Calculated properties

Crystal; Space group; Case; Functional; Result
Pd2Pt2Al; I4/mmm; +3% [100] uniaxial strain; DFT-LDA; density of states N(E) averaged over approximately EF ± 0.2 eV 1.020 states/eV per atom
Ta2Zn2C; R-3m; keeping the Ta2Au2C lattice; r2SCAN meta-GGA; "density of states N(E) averaged over approximately EF ± 0.2 eV 0.444 states/eV per atom; elastic constant C11 188.9 GPa; elastic constant C12 89.30 GPa; elastic constant C13 54.85 GPa; elastic constant C33 153.9 GPa; elastic constant C44 -3.31 GPa"